DFT results

[r2SCAN] Cd₅Se₂Te₄Zn in No. 156: lowest ω_opt(Γ) (< 0 if imaginary) = 19.45 cm-1
[r2SCAN] AuBa₂CoN in No. 123, at 4.5 gigapascals: average volume per atom = 22 Å³/atom
[WC] Al₃Ge in No. 221 (remark: doubtful): avg. Fermi velocity vF = 9.925 10⁵ m/s
[HSE06] Sc2GeTe in P63/mmc: electronic density of states near the Fermi level (within about 0.2 eV) = 0.116 states/eV per atom, Voigt–Reuss–Hill shear modulus = 46.87 GPa, aggregate Young's modulus Y (VRH) = 116.1 GPa, C11 = 126.9 GPa, C12 = 45.01 GPa, C13 = 48.61 GPa
[PBEsol] Cd₅MgS₆ in No. 8: highest phonon frequency at q = 0 for the cell used in the calculation = 335.1 cm-1, mixing energy relative to CdS and MgS in the F4̄3m structure = 0.395 meV/atom
[HSE06] Ge2Se3 in R-3m: electronic density of states near the Fermi level (within about 0.2 eV) = 0.370 states/eV per atom
[SevenNet-l3i5 (machine-learned potential)] AsBi₂S₂ in No. 12: formation energy from the elements = -0.2 eV atom⁻¹
[PBEsol] ordered Al₀.₅Ga₁.₅S₃ in No. 1: average volume per atom = 21 Å³/atom